First-principles data

Calculations on the reaction [C4H9S]* + MoO2Cl2 → Cl* + [C4H9S]MoO2Cl at a full inhibitor layer of butanethiol (bound by BuSH → C4H9S* + ½ H2; 5.6 per nm²) on bare TiN(100) (1.78 nm² cell) with rev-vdW-DF2//r2SCAN+rVV10 (remark: not checked against measurements; from a constrained structure, not a true saddle; the reference layer relaxed to a lower form; the top may be a constrained point on the way into the layer) yield an energy of the transition state with respect to the separated reactants of 1.29 eV.

Calculations on dicobalt hexacarbonyl tert-butylacetylene adsorbed on a full inhibitor layer of (dimethylamino)trimethylsilane (bound by SiMe3(NMe2) → SiC5H14N* + ½ H2; 1.9 per nm²), less one molecule per cell, on clean (0001) facet of Ru (slab cell with a surface area of 1.57 nm²) with rev-vdW-DF2//r2SCAN+rVV10 (remark: not checked against measurements) yield an energy of molecular adsorption, with negative values meaning bound of -6.67 eV.

With r2SCAN+rVV10, we obtain for the reaction [C4H7O2]* + Hf(NMe2)4 → NMe2* + [C4H7O2]Hf(NMe2)3* (Hf(NMe2)4 = tetrakis(dimethylamido)hafnium) at a full inhibitor layer of butanoic acid (bound by nPrCOOH + OH* → C4H7O2* + H2O; 5.0 per nm²) on amorphous HfO2 with 6.7 OH per nm² (1.19 nm² cell) (remark: not checked against measurements; from a constrained structure, not a true saddle; one patch of a glass that a learned potential made) an energy of the transition state with respect to the separated reactants of 2.39 eV and an Ea from the adsorbed state of 3.09 eV.

Calculations on tricarbonyl(trimethylenemethane)ruthenium adsorbed on Cl(0.5 ML, fourfold hollow)/Cu(100) in a c(2×2) structure (slab cell with a surface area of 1.01 nm²) with transition-state theory on optB88-vdW//r2SCAN+rVV10 (remark: not checked against measurements) yield a log10(k_des/s⁻¹) for molecular desorption at 150 °C of 11.5 and a log10(k_des/s⁻¹) for molecular desorption at 250 °C of 12.5.

With optB88-vdW//r2SCAN+rVV10, we obtain for H2O adsorbed on a full inhibitor layer of trimethoxy(phenyl)silane (bound by SiPh(OMe)3 → SiC9H13O3* + ½ H2; 1.3 per nm²) on clean (110) facet of W (slab cell with a surface area of 1.48 nm²) (remark: r2SCAN+rVV10 missed its lab check on layers' densities and losses; includes a rearrangement of the surface; some of the layer's molecules broke further as it was packed) an energy of molecular adsorption, with negative values meaning bound of -0.84 eV.

With r2SCAN+rVV10, we obtain for the reaction C10H23Si* + H2 → C10H24Si + H* at a full inhibitor layer of (dimethylamino)dimethyl(octyl)silane (bound by SiMe2(nOct)(NMe2) + H* → SiC10H23* + C2H7N; 0.7 per nm²) on methylated a-SiO2 slab modeling SiOCH, bearing 2.8 Si-CH3 groups and 1.4 OH groups per nm² (slab cell with a surface area of 1.45 nm²) (remark: this method missed its lab check on layers' densities and losses; one patch of a glass that a learned potential made; the slab may have a lower form) an adsorbed-product state energy with respect to the isolated reactants of 0.88 eV, a net reaction energy with reactants and products at infinite separation of 1.75 eV and a by-product desorption energy of 0.87 eV.